Y5ZrSb6 (010) surface (C2/m, #12), 6.4 Å film
functional: HSE06
remark: doubtful: it includes the strain energy of another functional's geometry
surface energy: 1.17 J/m²

Ba4PBiO (I4mm), (100) surface, 12.8 Å film
functional: r²SCAN+rVV10
remark: doubtful: it includes the strain energy of another functional's geometry
surface energy: 0.68 J/m²